DFT results

At the r²SCAN level, an atomically thin sheet of Te2As2Se shows a lattice parameter a of 3.960 angstrom and a thickness between the outermost atoms of 6.595 angstrom.
At the PBEsol+D3(BJ) level, an atomically thin sheet of ordered SnS1.5Te0.5 [Pmc21] (2 layers) shows a density of electronic states g(E) within roughly 0.2 eV on either side of the Fermi level of 0.140 states/eV per atom.
According to GGA-PBEsol, a Mg-for-Ni substitution (site 2 of 2) in BaNi4O8 [R-3m] (1 in 8) has a density of electronic states g(E) within roughly 0.4 eV on either side of the Fermi level of 0.452 states/eV per atom, a spin polarization near the Fermi level of 30.39 %, a total magnetic moment per cell of 1.956 μ_B and a highest spin moment of any atom of 0.686 μ_B.
At the HSE level, Pd8Cd5Au3Bi2 [Cm] shows a theoretical band gap of 0.0 eV.
According to r2SCAN+SOC, SrZn3 [R-3m] has a heat of formation of -0.2 eV/atom.
At the r²SCAN level, the MoNi2 (11-20) surface [P6/mmm] (10.1 Å film) shows a theoretical band gap of 0.0 eV.
At the r²SCAN level, substitutional Ge in hcp Fe [P63/mmc] (1 in 36) (remark: doubtful: the cells may be in different spin or electronic states, so their differences needn't come from the stated change) shows a ΔE_sub of -17.6 eV.
According to r2SCAN+SOC, the CdSnAsSb (11-20) surface [R3m] (4.4 Å film) has an electron affinity χ of 4.2 eV.
At the MS-PBEl level, Hf4GaAsN2 [P-6m2] shows a density of electronic states g(E) within roughly 0.4 eV on either side of the Fermi level of 0.295 states/eV per atom.
According to r2SCAN+D3(BJ), Mg2IrZn2 [C2/c] has a density of electronic states g(E) within roughly 0.2 eV on either side of the Fermi level of 0.350 states/eV per atom.
At the DFT-LDA level, a neutral Ne interstitial in Hf3Ta2Ge3 [P63/mcm] (32-atom cell, from the pure elements) (remark: doubtful: it includes the strain energy of another functional's geometry) shows a defect formation energy of 3.3 eV.
According to PET-OMat-S (machine-learned potential), ordered SnGe1.5Si0.5C [Pm] has a heat of formation of 0.6 eV/atom.
According to GGA-PBEsol, the ScTi2PtN (100) surface [I4/mcm] (11.4 Å film) has a theoretical band gap of 0.0 eV.
At the GGA-PBEsol level, a film, in (001) orientation, of Ni4Al (about 7 Å thick, with Mo for the outermost Al) shows a mean NN distance of 2.438 angstrom, a thickness between the outermost atoms of 5.286 angstrom and a distance from a substituent to the closest unsubstituted atom of the slab of 2.438 angstrom.
According to HSE12s, the Ag3Sn4 (001) surface [C2/m] (11.1 Å film) has a WF of 4.2 eV.
According to GGA-PBEsol, the Zr6B2CS3 (100) surface [C2/m] (7.5 Å film) has a WF of 3.7 eV.
At the HSE level, Mo2WPt6Cu3 [Cmmm] shows a theoretical band gap of 0.0 eV.
According to r2SCAN+D3(BJ)-ATM, a neutral Zr interstitial in Zr2Mo2C3 [R3m] (28-atom cell, from the pure elements) has a defect formation energy of 4.0 eV.
At the GGA-PBEsol level, the Sc4CS3 (100) surface [I4/mmm] (5.0 Å film) shows a theoretical band gap of 0.0 eV.
At the GGA-PBEsol level, KInSbH [R3m] shows a C33 of 32.77 GPa, a C44 of 7.61 GPa, an isotropic Poisson ratio (VRH) of 0.273, a polycrystalline P-wave velocity of 3.122 km/s, an aggregate shear-wave velocity V_S of 1.745 km/s and a Debye temperature from elastic constants of 189.7 K.
According to optB86b-vdW, beta-Mn-type Mo3Al2C has a density of electronic states g(E) within roughly 0.4 eV on either side of the Fermi level of 0.676 states/eV per atom.
At the GGA-PBEsol level, the CrTiZrN3 (110) surface [I4mm] (4.3 Å film) shows a WF of 2.7 eV.
According to TM, a film, in (100) orientation, of Sc2Te (about 8 Å thick) has a density of electronic states g(E) within roughly 0.2 eV on either side of the Fermi level of 1.229 states/eV per atom.
According to HSE, Hg substituting for Tl in TlPdF3 [Pm-3m] (1 in 8) (remark: doubtful) has a ΔE_sub of 2.2 eV.
According to r²SCAN, the SrAu2Ge2 (110) surface [P4/nmm] (4.4 Å film) has a mean NN distance of 2.606 angstrom, a film thickness (nucleus to nucleus) of 2.756 angstrom and a minimum interatomic distance of 2.418 angstrom.
At the PET-OMat-S (machine-learned potential) level, the TiTaNbRh (110) surface [P4mm] (4.5 Å film) shows an E_surf of 2.0 J m-2.
At the r2SCAN+SOC level, a Ga-for-Cd substitution (next to 2 Se and 2 Te) in MgCd2SeTe2 [Imm2] (1 in 10) (remark: doubtful: it includes the strain energy of another functional's geometry) shows a ΔE_sub of 1.3 eV.
According to GGA-PBEsol, a La-for-Ba substitution in Rb2BaO2 [C2/m] (1 in 7) has a ΔE_sub of -3.3 eV.
According to r²SCAN, a film, in (111) orientation, of Y2FeGa6 (about 15 Å thick (on the ordered crystal's own axes), with Al for the outermost Ga) has a net magnetic moment μ of 0.3 μB per atom.
At the GGA-PBEsol level, a neutral Ge monovacancy in Sr3Al2SnGe [Imm2] (35-atom cell) shows a density of electronic states g(E) within roughly 0.4 eV on either side of the Fermi level of 0.442 states/eV per atom.
At the GAM level, La2RhPtP2 [P-6m2] shows a density of electronic states g(E) within roughly 0.2 eV on either side of the Fermi level of 0.302 states/eV per atom.
At the r2SCAN+D3(BJ) level, HfZrV2Se8 [C2/m] (remark: doubtful: differences from other cells or methods may come from unequal k-meshes, smearings or other settings) shows a spin polarization near the Fermi level of 69.16 %.